DFT results

DFT-PBEsol gives ZnAlSiN3 (P21) a low-frequency dielectric constant of 10. optB88-vdW gives SrSnC (P4/nmm) a formation energy from the elements of 0.3 eV atom⁻¹. DFT-r2SCAN predicts that B4NP2As (Pmm2) has a volume per atom of 11 Å³/atom. DFT-PBEsol predicts that TiPd7 (Fm-3m) has a volume per atom of 15 Å³/atom. DFT-r2SCAN gives KH2N (P21/m) a theoretical band gap of 2.8 eV. HSE06+D3(BJ) predicts that Zr3PtS4Se4 (P3m1) has an average electron effective mass of 0.46 m₀. rVV10 gives HfTiSe2Te2 (Pm) (+1% biaxial strain in the (100) plane) a min. optical phonon freq. at Γ (imag. as negative) of 59.30 cm^-1. DFT-r2SCAN predicts that Zr3CN2 (P-3m1) has a volume per atom of 12 Å³/atom.